Computed values

1. Pt3TiTeSe7 (Cm), 2D sheet, 2 layers: r2SCAN+D3(BJ) (remark: doubtful) VBM depth below vacuum 5.55 eV